Task: estimate the r2SCAN result for an O atom (bonded to 2 In and 2 Zn; to 3 In and 2 Zn without the defect; 3.26 Å from the defect) at an O vacancy (charge +2; the missing O was bonded to 1 In and 3 Zn; nearest metals Zn at 2.3 Å, In at 2.3 Å, Zn at 2.6 Å, Zn at 2.7 Å and Zn at 2.7 Å) in In-Zn-O in the amorphous phase (In:Zn at. ratio 1:3) (remark: not checked against measurements; a learned potential made the glass; without the cell's charged background, about 0.2 eV higher per unit of positive charge; with the core hole its sign may differ).
Answer: initial-state O 1s binding-energy shift (relative to its element's mean in the defect-free film) 0.05 eV and initial-state O 1s binding-energy shift (relative to the same atom without the defect) -0.10 eV

Task: estimate the PBEsol result for sulfur replacing niobium at the pure edge (1/2)⟨111⟩ dislocation in niobium [Im$\bar{3}$m, no. 229] (b = 1/2⟨111⟩, line direction ⟨112⟩, slip plane (110), defect spacing of 8.0 Å along the line).
Answer: distance from S to its nearest atom (in the bulk) 2.55 Å and Löwdin charge of S (in the bulk) -0.10 e

Q: What does r2SCAN+rVV10 give for the reaction Hf-N + HCl → Hf-Cl + H-N of one molecule with one Hf-N bond in Hf$_{2}$Si$_{2}$O$_{5}$N$_{2}$ glass (on average for 3 bonds taken as representative) (remark: this method missed its lab check on reaction energies; a learned potential made the glass; the search is unsure in glasses with a metal; many such bonds gave no path; at some sites the attacked bond doesn't fully break; at some sites it includes a lasting rearrangement of the glass)?
A: The reaction energy (from the free gas and the empty glass, negative if favourable) is 0.53 eV.

Task: estimate the RPBE//rev-vdW-DF2 result for the CH$_{3}$CH$_{2}$I adsorbate on Rh(111) precovered with ethylcyclopentadienyl at an areal density of 1.9 nm⁻² (A = 1.57 nm²) (remark: the same calculation in rev-vdW-DF2 missed its lab check on clean surfaces).
Answer: adsorption energy (negative if bound) -0.11 eV